## Ni$_{3}$AlB [P6$_{3}$/mmc]
r2SCAN meta-GGA results
reflectance at 450 nm: 41 %
reflectance at 550 nm: 33 %
reflectance at 633 nm: 47 %
reflectance at 650 nm: 50 %

## Au$_{7}$In$_{2}$SnBi$_{2}$ [C2/m]
r2SCAN meta-GGA results
reflectance at 450 nm: 69 %
reflectance at 550 nm: 75 %
reflectance at 633 nm: 77 %
reflectance at 650 nm: 78 %

## CaAuIn3 [I4mm]
r2SCAN meta-GGA results
reflectance at 450 nm: 62 %
reflectance at 550 nm: 63 %
reflectance at 633 nm: 64 %
reflectance at 650 nm: 64 %

## La$_{3}$Pt$_{8}$Ge [R3m]
r2SCAN meta-GGA results
reflectance at 450 nm: 52 %
reflectance at 550 nm: 54 %
reflectance at 633 nm: 52 %
reflectance at 650 nm: 52 %

## LaNi$_{4}$Pt [Cmmm]
r2SCAN meta-GGA results
reflectance at 450 nm: 57 %
reflectance at 550 nm: 59 %
reflectance at 633 nm: 62 %
reflectance at 650 nm: 62 %

## IrInGa [P$\bar{6}$2m]
r2SCAN meta-GGA results
reflectance at 450 nm: 51 %
reflectance at 550 nm: 60 %
reflectance at 633 nm: 63 %
reflectance at 650 nm: 63 %

## orthorhombic MgAlB$_{14}$
r2SCAN meta-GGA results
reflectance at 450 nm: 28 %
reflectance at 550 nm: 22 %
reflectance at 633 nm: 21 %
reflectance at 650 nm: 21 %

## IrZn$_{15}$ [P$\bar{6}$m2]
r2SCAN meta-GGA results
reflectance at 450 nm: 67 %
reflectance at 550 nm: 63 %
reflectance at 633 nm: 65 %
reflectance at 650 nm: 65 %

## Ba$_{2}$NiRhZn$_{6}$ [R$\bar{3}$m]
r2SCAN meta-GGA results
reflectance at 450 nm: 44 %
reflectance at 550 nm: 46 %
reflectance at 633 nm: 48 %
reflectance at 650 nm: 46 %

## U$_{2}$Ru$_{3}$Be [R$\bar{3}$m]
r2SCAN meta-GGA results
reflectance at 450 nm: 61 %
reflectance at 550 nm: 65 %
reflectance at 633 nm: 64 %
reflectance at 650 nm: 64 %

## Y$_{3}$Mg$_{9}$Ag$_{2}$ [Immm]
r2SCAN meta-GGA results
reflectance at 450 nm: 56 %
reflectance at 550 nm: 56 %
reflectance at 633 nm: 60 %
reflectance at 650 nm: 63 %

## Mo2Rh3Ir3 [Amm2]
r2SCAN meta-GGA results
reflectance at 450 nm: 67 %
reflectance at 550 nm: 65 %
reflectance at 633 nm: 64 %
reflectance at 650 nm: 64 %

## YPd4CuZn2 [R-3m]
r2SCAN meta-GGA results
reflectance at 450 nm: 52 %
reflectance at 550 nm: 55 %
reflectance at 633 nm: 60 %
reflectance at 650 nm: 62 %

## OsSi$_{2}$ [C2/m]
r2SCAN meta-GGA results
reflectance at 450 nm: 45 %
reflectance at 550 nm: 42 %
reflectance at 633 nm: 40 %
reflectance at 650 nm: 40 %

## Sc4Ag3Al [R-3m]
r2SCAN meta-GGA results
reflectance at 450 nm: 45 %
reflectance at 550 nm: 44 %
reflectance at 633 nm: 46 %
reflectance at 650 nm: 47 %

## ZrTaAl [Imma]
r2SCAN meta-GGA results
reflectance at 450 nm: 52 %
reflectance at 550 nm: 54 %
reflectance at 633 nm: 55 %
reflectance at 650 nm: 56 %

## Pd$_{2}$GeSi [Pmc2$_{1}$]
r2SCAN meta-GGA results
reflectance at 450 nm: 54 %
reflectance at 550 nm: 52 %
reflectance at 633 nm: 51 %
reflectance at 650 nm: 51 %

## LaCo$_{2}$B$_{2}$ [I4/mmm]
r2SCAN meta-GGA results
reflectance at 450 nm: 42 %
reflectance at 550 nm: 48 %
reflectance at 633 nm: 50 %
reflectance at 650 nm: 51 %

## Y$_{6}$Zn$_{5}$Sn [Immm]
r2SCAN meta-GGA results
reflectance at 450 nm: 52 %
reflectance at 550 nm: 52 %
reflectance at 633 nm: 54 %
reflectance at 650 nm: 53 %

## Mg2PdIn2 [I41/amd]
r2SCAN meta-GGA results
reflectance at 450 nm: 73 %
reflectance at 550 nm: 75 %
reflectance at 633 nm: 77 %
reflectance at 650 nm: 76 %

## Ti$_{4}$GeSiN$_{2}$ [P$\bar{6}$m2]
r2SCAN meta-GGA results
reflectance at 450 nm: 51 %
reflectance at 550 nm: 53 %
reflectance at 633 nm: 53 %
reflectance at 650 nm: 53 %

## Zr$_{2}$CSe [R3m]
r2SCAN meta-GGA results
reflectance at 450 nm: 33 %
reflectance at 550 nm: 40 %
reflectance at 633 nm: 42 %
reflectance at 650 nm: 43 %

## CaSc$_{5}$Pd$_{6}$ [Cmmm]
r2SCAN meta-GGA results
reflectance at 450 nm: 32 %
reflectance at 550 nm: 42 %
reflectance at 633 nm: 60 %
reflectance at 650 nm: 63 %

## Ti$_{10}$CuSb$_{5}$ [I422]
r2SCAN meta-GGA results
reflectance at 450 nm: 41 %
reflectance at 550 nm: 41 %
reflectance at 633 nm: 48 %
reflectance at 650 nm: 49 %